Calculated properties

[ωB97M-V/SMD//B3LYP-D4] second transition state in the aqueous cleavage of the Mo-N bond of MoO2(OH)-NHMoO2OH (a cluster model of the oxidised surface of a nitride of Mo) by H2O2 (keeping its O-O bond), 3 further explicit waters, etchant at 1 mol/L, a path on which the metal first binds the new group; at this point: H transfer: bond order (Wiberg) of the Mo–N linkage to the departing fragment = 0.23, IAO net charge q(Mo) of the central atom = 1.86 e, IAO charge q(N) of the leaving atom = -0.97 e